Simulation summary

crystal, symmetry, case, method, remark, result
ZrSnSe2S2, P-4, at 4.5 GPa, r2SCAN meta-GGA, -, mean atomic volume 25.8 Å³ per atom
MgMnSn, "P4/nmm, #129", spins ferromagnetic, r2SCAN meta-GGA, doubtful: it includes the strain energy of another functional's geometry, heat of formation -0.10 eV atom⁻¹
AgCuSnTe3, P21/m, -1.6% uniaxial strain along [100], DFT (PBEsol), -, density of electronic states g(E) within roughly 0.4 eV on either side of the Fermi level 0.444 states/eV per atom; strain energy per atom 1.219 meV atom⁻¹; longitudinal stress in uniaxial tension (+) or compression (−) -0.860 GPa
GaB3N2P2, -, "sheet, +2% uniaxial strain in its plane, at right angles to a shortest lattice vector, other dimensions held", LAK, doubtful, ionization energy 5.37 eV